{"compound": "SnZnSSe", "space_group": "R3m, #160", "system": "sheet, 1-layer", "method": "DFT (LDA)", "calculated smallest direct gap [eV]": 1.936}
{"compound": "ScZrP2", "space_group": "P4/mmm", "system": "(110) surface, 5.2 Å film", "method": "DFT (r2SCAN)", "mean distance to the nearest neighbour [Å]": 2.614, "distance between the film's outermost nuclei [Å]": 2.925, "shortest distance between two atoms [Å]": 2.593}
{"compound": "zinc blende BeTe", "system": "Ir atom occupying a Be lattice site, substituted fraction x = 1/27", "method": "DD-r2SCANH", "remark": "doubtful", "calculated widest gap near the Fermi level [eV]": 1.213, "measured": "undoped BeTe (zinc blende, F-43m): band gap 2.8 eV (300 K, indirect, optical reflection)"}
{"compound": "Ta₄W₂Mo₃", "space_group": "P3̄m1, #164", "method": "optB88-vdW", "density of states within about 0.4 eV of the Fermi level [states/eV per atom]": 0.595}
{"compound": "SrY₃Au₄Al₄", "space_group": "Pm, #6", "method": "MACE-MPA-0 (machine-learned potential)", "shear modulus (Hill average) [GPa]": 30.04, "Young's modulus (Hill average) [GPa]": 78.87, "highest zone-centre vibration of the computed cell [cm⁻¹]": 260.8, "energy of mixing from SrAuAl and YAuAl in the Pnma structure [meV/atom]": 21.21, "Poisson's ratio (Hill average)": 0.313, "longitudinal speed of sound in a polycrystal [km/s]": 3.725}
{"compound": "TiCoAl", "space_group": "Cmcm", "system": "(110) surface, 10.9 Å film", "method": "hybrid DFT (HSE06)", "calculated band gap [eV]": 0.00}
{"compound": "Al₂Si₂O₇ (010)", "space_group": "P2₁/c, #14", "system": "14.0 Å thick film", "method": "hybrid DFT (HSE06)", "calculated band gap [eV]": 6.10}
{"compound": "Ag₆InSb", "space_group": "Pmm2, #25", "system": "neutral Ag-site vacancy (site 2 of 4), relative to the pure elements, supercell of 32 atoms", "method": "DFT (r2SCAN)", "defect formation energy [eV]": 0.32}
{"compound": "Yb2RuH6", "space_group": "Fm-3m", "method": "DFT (r2SCAN)", "lattice constant a [Å]": 7.030, "measured": "a = 7.248 Å (H6RuSr2 type, X-ray diffraction)"}
{"compound": "Fr₃Cu₃As₂", "space_group": "R3̄m, #166", "system": "Ge atom occupying an As lattice site, substituted fraction x = 1/8", "method": "hybrid DFT (HSE06)", "substitution energy [eV]": 1.90}
{"compound": "TaRu₂RhAl₂", "space_group": "P4mm, #99", "method": "LAK", "density of states within about 0.4 eV of the Fermi level [states/eV per atom]": 0.354}
{"compound": "SnSi2Ge3", "space_group": "Cmc21", "system": "(010) surface, 10.5 Å film, hydrogen-capped", "method": "SevenNet-0 (machine-learned potential)", "surface energy relative to the bulk and H2 molecules [J/m²]": 0.088}
{"compound": "TaNb₂Si₂ (100)", "space_group": "P4/mbm, #127", "system": "10.0 Å thick film", "method": "optB88-vdW", "density of states within about 0.2 eV of the Fermi level [states/eV per atom]": 0.624}
{"compound": "SrAu4Zn6", "space_group": "P-6m2", "system": "Cd substituting for Au (9-fold site), 25% Cd", "method": "hybrid DFT (HSE06)", "density of states within about 0.4 eV of the Fermi level [states/eV per atom]": 0.317}
{"compound": "Rb₄K₄Ag₄As₃P", "space_group": "Cm, #8", "method": "CAM-B3LYP", "calculated band gap [eV]": 4.19}
{"compound": "Cd₃Hg₂STe₄", "space_group": "P1, #1", "method": "DFT-PBEsol", "remark": "doubtful: it relaxed to a cell whose proportions differ from the given one's by over 8%", "volume [Å³ per atom]": 32.2}
{"compound": "V₂ZnN (112̄0)", "space_group": "R3̄m, #166", "system": "7.1 Å thick film", "method": "DFT (r2SCAN)", "surface energy [J/m²]": 2.37}
{"compound": "YAgAl", "space_group": "P6̄2m, #189", "method": "hybrid DFT (HSE06)", "calculated band gap [eV]": 0.00}
{"compound": "Mn₂Ti₃O₈", "space_group": "C2/m, #12", "method": "DFT (r2SCAN)", "remark": "not the ground state", "energy of formation [eV per atom]": -2.95}
{"compound": "Co₃PtNi₂ (112̄0)", "space_group": "P3m1, #156", "system": "3.8 Å thick film", "method": "HSEsol", "calculated band gap [eV]": 0.00}
{"compound": "NaCl-type SnSe", "system": "Cr atom occupying a Sn lattice site, substituted fraction x = 1/16", "method": "mBJ", "net spin moment of the cell [μB]": 4, "largest spin moment on one atom [μB]": 3.741}
{"compound": "SrZn₂In", "space_group": "R3m, #160", "method": "DFT-PBEsol", "calculated band gap [eV]": 0.00}
{"compound": "YScAlN3", "space_group": "Cm", "method": "GW (G₀W₀@r2SCAN)", "calculated band gap [eV]": 1.51}
{"compound": "Nb₄TaAlMo₂", "space_group": "P4/mmm, #123", "method": "DFT (r2SCAN)", "density [g/cm³]": 9.349, "mean distance to the nearest neighbour [Å]": 2.806, "mean distance from Al to its 8 nearest neighbours [Å]": 2.826, "mean distance from Ta to its 8 nearest neighbours [Å]": 2.800}